Computed values

1. Hf-Ti-Mn compound HfTiMn2 (space group Fm-3m, cubic): r²SCAN electrons per atom (filled shells, Hf 5d) 3.2, band centre from the Fermi level (filled shells, Hf 5d) -2.13 eV, electrons per atom (filled shells, Ti 3d) 2.9, band centre from the Fermi level (filled shells, Ti 3d) -1.47 eV, electrons per atom (filled shells, Mn 3d) 5.8, band centre from the Fermi level (filled shells, Mn 3d) -2.22 eV
2. Cs3VCl7 (cesium vanadium chloride) (space group P4/mbm, tetragonal): HSE sizes of the largest moments within atomic spheres (V) 0.94 μB
3. Mg-Ni-Zn compound MgNi2Zn (space group I4/mmm, tetragonal): r²SCAN mean Bader basin volume (Mg) 5.0 Å³, mean Bader basin volume (Ni) 15.6 Å³, mean Bader basin volume (Zn) 13.5 Å³
4. K3La2AcS6 (potassium lanthanum actinium sulfide) (space group C2/m, monoclinic): r2SCAN+rVV10 mean Bader basin volume (K) 21.6 Å³, mean Bader basin volume (La) 21.6 Å³, mean Bader basin volume (Ac) 25.0 Å³, mean Bader basin volume (S) 36.6 Å³
5. Sr-Pt-Bi compound Sr2Pt2Bi (space group C2/c, monoclinic): r2SCAN+rVV10 interband ε2 (3 eV) 9.9, interband ε2 (5 eV) 7.0
6. AcNiSbH (space group P3m1, trigonal): r²SCAN volume 19.8 Å³ per atom
7. Hf-Zn compound HfZn (space group Cmcm, orthorhombic): r²SCAN volume 18.1 Å³ per atom
8. BaAs2F8 (space group C2/m, monoclinic): r2SCAN+rVV10 shifted to the HSE06 gap onset of direct absorption at 1 per μm 6.12 eV, calculated onset above band gap 0.02 eV, onset of direct absorption at 10 per μm 6.57 eV, direct absorption at 589 nm 0.00 per μm, efficiency of an ideal solar cell 0.5 μm thick by direct absorption 0.0 %
9. Mg2SnGeN4 (space group Pmn21, orthorhombic): r2SCAN shifted to the HSE06 gap refractive index at 589 nm (along a) 2.32, refractive index at 589 nm (along b) 2.24, refractive index at 589 nm (along c) 2.30
10. orthorhombic Na2Fe(PO4)F: r2SCAN+U nearest neighbours (P–O) 1.52 Å, nearest neighbours (Fe–O) 2.02 Å, nearest neighbours (Fe–F) 2.11 Å, nearest neighbours (Na–O) 2.29 Å
11. C12H13N3O5 (space group P-1, triclinic): r2SCAN+rVV10 hole mass (at 13° from [011]) 6.2 m_e, hole mass (at 8° from [01−1]) 33 m_e
12. Cu2CrSiS4 (space group I-42m, tetragonal): r²SCAN mean spins with what they induce (Cr) 4 μB
13. Ca4Ti4O11 (calcium titanium oxide) (space group Pm, monoclinic): HSE calculated least direct gap 0.91 eV
14. Rb2KNpCl8 (space group P2/m): HSE calculated least direct gap 2.05 eV
15. Sc-Co-Al compound ScCo4Al3 (space group P4/mmm, tetragonal): r²SCAN resistivity times mean free path along worst axis 42.4 ×10⁻¹⁶ Ω m²
16. Na2TlMnCl6 (space group R3): r2SCAN+U+rVV10 calculated band gap 0.57 eV
17. Ni2FeO4 (nickel iron oxide) (space group Fd-3m, cubic): r2SCAN+U magnetisation 0.33 T, spin polarisation at Fermi level -100 %
18. Nb-V-Co compound NbVCo6 (space group R3m, rhombohedral): r²SCAN formation energy -0.02 eV per atom
19. Pd6Cu2In (space group C2/m): r²SCAN nearest neighbours (Pd–Cu) 2.63 Å, nearest neighbours (Pd–In) 2.68 Å
20. Fr2TiF5 (space group Pmmm): r2SCAN+U shifted to the HSE06 gap refractive index at long wavelengths 1.50, electronic permittivity 2.26, refractive index at 589 nm 1.51, birefringence at long wavelengths 0.012, birefringence at 589 nm 0.013, Abbe number 70
21. LaNiCuZn (space group R3m): r²SCAN unscreened plasma energy of free electrons 4.61 eV, least unscreened plasma energy over polarisations 3.31 eV, lowest plasmon 12.14 eV, plasmonic quality −ε1/ε2 at 633 nm 0.38, sunlight absorbed by an opaque piece 37 %, daylight through a 10 nm film 29 %
22. U3Ni3Sb4 (uranium nickel antimonide) (space group I-43d, cubic): r²SCAN electron density of states mass 2.5 m_e, effective density of conduction states at 300 K 1e+20 per cm³, distance to the next conduction band of its spin 0.06 eV, distance to the conduction bottom of the other spin 0.57 eV, hole mass 5.3 m_e, hole density of states mass 5.7 m_e
23. BaPd2InSb (space group P4/nmm): r²SCAN absorption of a small sphere in water (400 to 700 nm) 32 μm²/μm³, absorption of a small sphere in water (700 to 1350 nm) 6.2 μm²/μm³
24. MgGeSb2 (space group I-42d, tetragonal): r2SCAN+rVV10 electron density of states mass 0.43 m_e, effective density of conduction states at 300 K 7.1e+18 per cm³, distance to the next conduction band 0.00 eV, hole mass 0.28 m_e, hole density of states mass 0.29 m_e, effective density of valence states at 300 K 4e+18 per cm³